At the r²SCAN level, BaIn2O4 in Fd-3m shows an elastic constant (C11) of 135 GPa, an elastic constant (C12) of 115 GPa and an elastic constant (C44) of 43.9 GPa.
At the r2SCAN+rVV10 level, monoclinic VTa2Te6 in C2/m shows an elastic constant (C11) of 35.8 GPa, an elastic constant (C12) of 20.3 GPa, an elastic constant (C13) of 22.0 GPa, an elastic constant (C22) of 91.3 GPa, an elastic constant (C23) of 15.4 GPa and an elastic constant (C33) of 72.3 GPa.
At the r2SCAN+rVV10 level, Y2Te3 in Fddd shows an elastic constant (C44) of 19.0 GPa, an elastic constant (C55) of 28.6 GPa and an elastic constant (C66) of 19.8 GPa.
According to r2SCAN+U, MnTaO4 in C2/m has an elastic constant (C44) of 50.2 GPa, an elastic constant (C55) of 46.7 GPa, an elastic constant (C66) of 48.8 GPa, an elastic constant (C15) of 1.1 GPa, an elastic constant (C25) of -12.9 GPa and an elastic constant (C35) of 9.5 GPa.